Simulation summary

1. tetragonal PdCoFe2 (space group P4/mmm): GGA-PBE C12 89.40 GPa, C13 150.2 GPa, C33 237.8 GPa, C44 94.48 GPa, maximum site-projected spin moment 2.872 μB